{"formula": "β-Si₃N₄(0001) with mixed NH₂ (6.0 per nm²) and NH (6.0 per nm²) termination", "case": "reaction N-H* + Ta(NtBu)(NEt2)3 → N-Ta(NtBu)(NEt2)2* + HNEt2 (first ligand exchange), A = 1.50 nm² per surface cell", "xc": "ωB97M-V//r2SCAN+rVV10", "remark": "r2SCAN+rVV10 missed its lab check on barriers", "activation barrier from the adsorbed state [eV]": 1.43, "relative energy of the transition state (zero = separated reactants) [eV]": 0.31, "barrier for the back reaction of the adsorbed products [eV]": 0.71}
{"formula": "clean Si(001)-(2×1) with a single substitutional Sb in the top layer, at the nearest equivalent site not directly bonded to the reaction site", "case": "reaction SiH2Cl2(g) → SiHCl2* + H* (dissociative adsorption) at the two atoms of one dimer (bare Si and bare Si), A = 2.36 nm² per surface cell", "xc": "RPBE//r2SCAN+rVV10", "remark": "r2SCAN+rVV10 missed its lab check on barriers", "activation barrier from the adsorbed state [eV]": 0.27, "relative energy of the transition state (zero = separated reactants) [eV]": 0.40, "reverse barrier [eV]": 2.09, "effective energy barrier (largest climb from any state to any later state on the path) [eV]": 0.40}
{"formula": "bare platinum(111)", "case": "reaction Hf(MeCp)2Me2 → C14H19Hf* + H* (by C-H scission; Hf(MeCp)2Me2 = dimethylbis(methylcyclopentadienyl)hafnium), A = 1.07 nm² per cell", "xc": "RPBE//r2SCAN+rVV10", "remark": "r2SCAN+rVV10 missed its lab check on barriers; a lower path may exist; a lower, reacted state exists; its electronic state is in doubt", "Ea from the adsorbed state [eV]": 0.68}
{"formula": "AlN(0001) slab in which three of every four top aluminum atoms carry NH₂ and the fourth carries NH₃", "case": "reaction N-H* + Ru(dmpd)2 → N-Ru(dmpd)* + Hdmpd (Ru(dmpd)2 = bis(2,4-dimethylpentadienyl)ruthenium), A = 1.00 nm² per cell", "xc": "r2SCAN+rVV10", "remark": "this method missed its lab check on barriers; a lower path may exist; the polar slab has an unscreened field", "Ea from the adsorbed state [eV]": 2.68, "ΔETS (vs. separated reactants) [eV]": 1.95}
{"formula": "bare ruthenium(0001)", "case": "reaction [C4H6O]H* + RuO4 → [C4H6O]ORuO2(OH)* at a full inhibitor layer of butanal (bound by butanal → C4H7O* + ½ H2; 3.8 per nm²), A = 1.57 nm² per cell", "xc": "r2SCAN+rVV10", "remark": "not checked against measurements; its electronic state is in doubt; the adsorbed precursor is ionized, so this holds only at about one per cell", "Ea from the adsorbed state [eV]": 0.48}
{"formula": "F/Si(110) at a coverage of one F on every top-layer Si atom", "case": "etch step (*Si)(*SiF)SiF2 + HF(g) → (*Si)SiF3 + *SiHF (HF breaking the Si-Si chain bond; once the site has reacted with 1 F2), simulation cell of 1.25 nm²", "xc": "rev-vdW-DF2//r2SCAN+rVV10", "remark": "r2SCAN+rVV10 missed its lab check on barriers", "energy barrier from the adsorbed reactants to the transition state [eV]": 1.46, "transition state energy ETS referenced to the free reactants [eV]": 1.23, "reverse barrier [eV]": 2.09, "overall reaction barrier, taken as the greatest climb from any state to one after it [eV]": 1.46}
{"formula": "α-cristobalite SiO₂ cut along the (101) plane and hydroxylated to 4.9 Q³ Si–OH groups per nm²", "case": "etch step (*O)2(*S)SiF + HF(g) → (*O)2SiF2 + *SH (HF breaking the Si-S back bond; S in place of one of the site's O neighbours), simulation cell of 1.63 nm²", "xc": "HSE06-D3(BJ)//r2SCAN+rVV10 with a ωB97M-V cluster correction", "remark": "r2SCAN+rVV10 missed its lab check on barriers; a higher saddle may lie on the way", "energy barrier from the adsorbed reactants to the transition state [eV]": 1.81, "transition state energy ETS referenced to the free reactants [eV]": 1.10, "reverse barrier [eV]": 1.23}
{"formula": "bare CoSi2(111), ending in a Si-Co-Si trilayer", "case": "etch step HF(g) → F (on 1 Si) + H (on 1 Co and 1 Si) (HF breaking its H-F bond), 1.10 nm² cell", "xc": "r2SCAN+rVV10", "remark": "not checked against measurements", "intrinsic activation energy (relative to the adsorbed reactant) [eV]": 0.24, "apparent activation barrier relative to the separated reactants [eV]": 0.01, "reverse barrier [eV]": 1.91}
{"formula": "H/Si(001)-(2×1) with one subsurface Ge atom under the active site", "case": "reaction Si3H8(g) + H* → SiH3* + Si2H6(g) (exchange with a surface group; the molecule's Si atom gives one of its own H atoms to the leaving group, and takes the surface's) at a surface Si atom, A = 2.36 nm² per surface cell", "xc": "RPBE//r2SCAN+rVV10", "remark": "not checked against measurements; a higher saddle may lie on the way; a lower path may exist", "activation barrier from the adsorbed state [eV]": 1.56, "relative energy of the transition state (zero = separated reactants) [eV]": 2.00, "barrier for the back reaction of the adsorbed products [eV]": 1.75, "energetic span of the reaction path, desorption included (largest rise from any state to a later one) [eV]": 2.00}
{"formula": "SiBCN glass (H atomic fraction 8%, model stoichiometry Si₂₈B₂₄N₅₄C₈H₁₀)", "case": "reaction B-N + H2O → B-OH + H-N of one molecule with one B-N bond, one B–N bond (1.45 Å, chosen for a low saddle-point energy), B under attack 3-fold coordinated by N, leaving N shared by 1 H and 2 B at 104° and 118° to the bond", "xc": "r2SCAN+rVV10", "remark": "barely checked against measurements; the glass is a bond-switching model; other bonds change too; this glass's gap and easiest reactions may be those of defects; probably about 0.2 eV too low, to judge by coupled cluster on molecules; includes the molecule's move from another atom, where it may react more easily; the attacked bond doesn't fully break", "reaction barrier measured from the molecule's most stable state beside the bond [eV]": 0.81}
{"formula": "clean Ge(100)-p(2×2) with buckled dimers", "case": "etch step (*Ge)2(*GeF)GeF → the surface without it + GeF2(g) (GeF2 leaving, with its neighbour's F; once the site has reacted with 1 F2), surface area of 1.28 nm² per cell", "xc": "RPBE//r2SCAN+rVV10", "remark": "r2SCAN+rVV10 missed its lab check on barriers; a lower path may exist; a structure isn't fully relaxed; for the first to leave a perfect terrace; it's only for a move to another site; its electronic state is in doubt; the saddle may be that of another motion", "energy barrier [eV]": 1.54, "reverse reaction barrier with an intermediate as the initial state [eV]": 0.05}
{"formula": "bare Co(0001)", "case": "reaction SiMe3(NMe2) → C5H14NSi* + H* (by C-H scission; SiMe3(NMe2) = (dimethylamino)trimethylsilane), 0.84 nm² cell", "xc": "RPBE//r2SCAN+rVV10", "remark": "r2SCAN+rVV10 missed its lab check on barriers", "Ea from the adsorbed state [eV]": 0.26, "ΔETS (vs. separated reactants) [eV]": 0.93}
{"formula": "(1̄11) facet of monoclinic HfO₂ bearing 2.3 terminal and 2.3 bridging hydroxyl (OH) groups per square nanometer", "case": "reaction OH* + aniline → NHPh* + H2O, A = 1.31 nm² per cell", "xc": "optB88-vdW//r2SCAN+rVV10", "remark": "r2SCAN+rVV10 missed its lab check on barriers; a lower path may exist; an unconfirmed saddle", "Ea from the adsorbed state [eV]": 1.18, "ΔETS (vs. separated reactants) [eV]": -0.47}
{"formula": "Ta(110) with 3.3 Br per nm² on its terrace", "case": "etch step *TaBr3 + *Br → TaBr4(g) (the Ta is an adatom, and takes Br from the terrace), 1.23 nm² cell", "xc": "rev-vdW-DF2//r2SCAN+rVV10", "remark": "not checked against measurements; a lower path may exist; a structure isn't fully relaxed; its electronic state is in doubt; the saddle may be that of another motion", "energy barrier [eV]": 0.64, "ETS − E_products(ads) [eV]": 0.11}
{"formula": "bare tungsten(110)", "case": "reaction C5H13O2Si* + H2O → C5H14O2Si + OH* at a full inhibitor layer of trimethoxy(propyl)silane (bound by Si(nPr)(OMe)3 → SiC5H13O2* + CH2O* + ½ H2; 2.0 per nm²), A = 1.48 nm² per cell", "xc": "RPBE//r2SCAN+rVV10", "remark": "r2SCAN+rVV10 missed its lab check on layers' densities and losses; a higher saddle may lie on the way; the reference surface relaxed to a lower form", "Ea from the adsorbed state [eV]": 0.46, "ΔETS (vs. separated reactants) [eV]": 0.69}
{"formula": "Nb(110) with a terrace Cl density of 0.8 per nm²", "case": "etch step *NbOCl2 + *Cl → NbOCl3(g) (the Nb is an adatom, and takes Cl from the terrace), surface area of 1.23 nm² per cell", "xc": "rev-vdW-DF2//r2SCAN+rVV10", "remark": "not checked against measurements; a higher saddle may lie on the way", "energy barrier [eV]": 0.51, "ETS − E_products(ads) [eV]": 0.20, "effective barrier including desorption, defined as the largest rise from any state to a later state [eV]": 5.04}
{"formula": "(101̄0) face of GaN with no preadsorbed species", "case": "etch step COF2(g) → COF (on 1 Ga and 1 N) + F (on 1 Ga) (COF2 breaking its C-F bond), simulation cell of 0.99 nm²", "xc": "RPBE//r2SCAN+rVV10", "remark": "not checked against measurements; a barrierless path may exist; the path starts from an adduct; the saddle covers only a later part of the step", "energy barrier from the adsorbed reactants to the transition state [eV]": 0.41, "transition state energy ETS referenced to the free reactants [eV]": -0.70}
{"formula": "bare copper(111)", "case": "reaction Mo(MeCp)(CO)2(NO) → C8H6MoNO3* + H* (by C-H scission; Mo(MeCp)(CO)2(NO) = dicarbonyl(methylcyclopentadienyl)(nitrosyl)molybdenum), A = 0.88 nm² per cell", "xc": "RPBE//r2SCAN+rVV10", "remark": "r2SCAN+rVV10 missed its lab check on barriers; a lower path may exist", "Ea from the adsorbed state [eV]": 1.73, "ΔETS (vs. separated reactants) [eV]": 2.92}
{"formula": "clean Si(001)-2×1, strained by −3.0% in its plane", "case": "reaction S (adatom) + Si (top layer) → S (top layer) + Si (adatom) (an adatom's exchange into the top layer), 2.22 nm² cell", "xc": "r2SCAN+rVV10", "remark": "not checked against measurements", "activation energy Ea [eV]": 1.58, "reverse barrier [eV]": 0.82, "effective energy barrier (largest climb from any state to any later state on the path) [eV]": 1.58}
{"formula": "hexagonal wurtzite ZnO(0001) surface hydroxylated with 5.6 bridge-bonded OH per nm²", "case": "reaction O-ZnEt* + O3 → O-Zn(OOOEt)* (oxidant's insertion; following O-H* + ZnEt2 → O-ZnEt* + C2H6; the grafted Zn is bonded to one O and one OH of the surface), A = 1.08 nm² per surface cell", "xc": "r2SCAN+rVV10", "remark": "not checked against measurements; an electron probably moves on adsorption; its electronic state is in doubt; one determinant describes ozone poorly; the polar slab has an unscreened field; the surface has already gained unpaired spins", "activation barrier from the adsorbed state [eV]": 0.42}
{"formula": "InP(100)-(2×2), ending in P dimers with one H each", "case": "etch step *In + *PH + HCl(g) + H2O(g) → *In-Cl + *PH-H + H2O(g) (HCl splitting its H-Cl bond over In and PH, with H2O as the proton's relay), 1.39 nm² cell", "xc": "ωB97M-V//r2SCAN+rVV10", "remark": "not checked against measurements; a lower path may exist", "intrinsic activation energy (relative to the adsorbed reactant) [eV]": 0.84, "apparent activation barrier relative to the separated reactants [eV]": 0.08, "ETS − E_products(ads) [eV]": 1.33}
{"formula": "H/Si(001)-(2×1) with one subsurface Ga atom under the active site", "case": "reaction H* + H* → H2(g) (recombinative desorption) at neighbouring atoms of two dimers in one row (Si-H and Si-H), A = 2.36 nm² per surface cell", "xc": "RPBE//r2SCAN+rVV10", "remark": "r2SCAN+rVV10 missed its lab check on barriers", "activation energy Ea [eV]": 1.91, "barrier for the back reaction of the adsorbed products [eV]": 0.53}
{"formula": "clean TiN (100) facet", "case": "reaction Hhfac → hfac* + H* (by O-H scission, with the H going to the surface's N; Hhfac = hexafluoroacetylacetone (enol)), A = 1.16 nm² per cell", "xc": "RPBE//r2SCAN+rVV10", "remark": "r2SCAN+rVV10 missed its lab check on barriers", "Ea from the adsorbed state [eV]": 1.20, "ΔETS (vs. separated reactants) [eV]": 0.23}
{"formula": "Ge(001)-(2×1):H (H-capped apart from the reacting sites, first atom dimer-bonded to one As)", "case": "reaction Cl* + H* → HCl(g) (recombinative desorption) at neighbouring atoms of two dimers in one row (Ge-Cl and Ge-H), As left uncapped by H, simulation cell 2.56 nm² in area", "xc": "HSE06-D3(BJ)//r2SCAN+rVV10", "remark": "r2SCAN+rVV10 missed its lab check on barriers; no saddle was found", "activation energy Ea [eV]": 2.28}
{"formula": "clean (110) surface of Mo", "case": "reaction F* + SiF3* → SiF4 (ligand's removal by a reducing agent's fragment; following SiF4 → SiF3* + F*; the grafted Si is bonded to three Mo of the surface), A = 1.12 nm² per surface cell", "xc": "rev-vdW-DF2//r2SCAN+rVV10", "remark": "not checked against measurements; a higher saddle may lie on the way", "activation energy Ea [eV]": 0.68, "barrier for the back reaction of the adsorbed products [eV]": 0.15, "energetic span of the reaction path, desorption included (largest rise from any state to a later one) [eV]": 1.21}
{"formula": "hydroxylated (0001) slab of hexagonal La₂O₃ bearing 10.0 OH per square nanometer of surface", "case": "reaction O-H* + AlMe2(OiPr) → O-AlMe(OiPr)* + CH4 (first ligand exchange), A = 1.20 nm² per surface cell", "xc": "RPBE//r2SCAN+rVV10", "remark": "r2SCAN+rVV10 missed its lab check on barriers; a higher saddle may lie on the way", "activation barrier from the adsorbed state [eV]": 0.79, "relative energy of the transition state (zero = separated reactants) [eV]": -0.26, "barrier for the back reaction of the adsorbed products [eV]": 1.96}
{"formula": "amorphous Al2O3 with 7.2 OH per nm²", "case": "reaction O-[C5H15N2Si]* + MoCl5 → O-MoCl4* + [C5H15N2Si]Cl at a full inhibitor layer of tris(dimethylamino)(methyl)silane (bound by SiMe(NMe2)3 + H* → SiC5H15N2* + C2H7N; 1.8 per nm²), 1.11 nm² cell", "xc": "rev-vdW-DF2//r2SCAN+rVV10", "remark": "not checked against measurements; an unconfirmed saddle; one patch of a glass that a learned potential made; the adsorbed precursor is ionized, so this holds only at about one per cell; the slab has a lower form", "Ea from the adsorbed state [eV]": 1.33}
{"formula": "monoclinic ZrO₂ (1̄11) surface without adsorbates", "case": "etch step CH2F2(g) → CH2F (on 1 O) + F (on 1 Zr) (CH2F2 breaking its C-F bond), simulation cell of 1.33 nm²", "xc": "HSE06-D3(BJ)//r2SCAN+rVV10", "remark": "not checked against measurements", "energy barrier from the adsorbed reactants to the transition state [eV]": 1.56, "transition state energy ETS referenced to the free reactants [eV]": 0.86, "reverse barrier [eV]": 2.97, "overall reaction barrier, taken as the greatest climb from any state to one after it [eV]": 1.56}
{"formula": "bare rutile TiO2(110)", "case": "etch step *Ti + *OH + HBr(g) → *Ti-Br + H2O(g) (HBr turning OH into H2O; once the site has reacted with 1 HBr), 1.15 nm² cell", "xc": "r2SCAN+rVV10", "remark": "not checked against measurements; no saddle was found; sensitive to the slab's thickness", "transition-state energy relative to the initial state of the path [eV]": 0.00}
{"formula": "OH-terminated a-MoO₃ (4.1 OH/nm²) as a model for molybdenum native oxide", "case": "reaction Ru(acac)2(CO)2 → Ru(acac)2(CO)* + CO (Ru(acac)2(CO)2 = bis(acetylacetonato)dicarbonylruthenium), A = 1.46 nm² per cell", "xc": "HSE06-D3(BJ)//r2SCAN+rVV10", "remark": "r2SCAN+rVV10 missed its lab check on barriers; from a constrained structure, not a true saddle; its electronic state is in doubt; one patch of a glass that a learned potential made", "Ea from the adsorbed state [eV]": 1.76, "ΔETS (vs. separated reactants) [eV]": 0.50}